At the PBE0 level, half-Heusler PdSnZr shows a theoretical band gap of 1.3 eV. At the PBE+D3(BJ) level, a two-dimensional structure of δ-GaSe (space group P6₃mc) (2-layer slab) shows a hole conductivity effective mass (directional harmonic mean) of 2.056 m0.